Computed values

Q: What does r2SCAN+rVV10 give for C₁₀H₁₂O₁₄Y₂ (space group No. 2)?
A: The isochoric specific heat at 298 K is 0.833 J/(g K).

Task: estimate the r2SCAN+rVV10 result for Ga₂ZnTe₃S (space group No. 1) (for T = 600 K).
Answer: median free path (heat carriers) 48 nm, median speed (heat carriers) 1.9 km/s and median lifetime (heat carriers) 21 ps

Q: What does r2SCAN+SOC give for p-type transport in Al₂InSb₃ (space group No. 9) (remark: The undoped crystal's own electrons and holes change the coefficient by 10 μV/K or more up to 10¹⁸ per cm³ at 900 K, and the second set's often at heavier doping and lower temperature too. Those values hang on the gap, and on giving electrons and holes the same relaxation time. r2SCAN usually makes a gap too narrow. HSE06 gives these bands a gap of 1.39 eV)?
A: The Seebeck coefficient at 600 K (doping 1e+18 per cm³) is 525 μV/K, the Seebeck coefficient at 600 K (doping 1e+19 per cm³) is 329 μV/K, the Seebeck coefficient at 600 K (doping 1e+20 per cm³) is 154 μV/K and the Seebeck coefficient at 600 K (doping 1e+21 per cm³) is 57 μV/K.

Task: estimate the r2SCAN+SOC result for p-type transport in matsubaraite (Ti₅Sr₄Si₄O₂₂) (space group No. 12) (remark: The holes are so heavy that they may hop rather than move in bands, which the calculation assumes).
Answer: Seebeck coefficient at 900 K (doping 1e+18 per cm³) 768 μV/K, Seebeck coefficient at 900 K (doping 1e+19 per cm³) 570 μV/K, Seebeck coefficient at 900 K (doping 1e+20 per cm³) 371 μV/K and Seebeck coefficient at 900 K (doping 1e+21 per cm³) 175 μV/K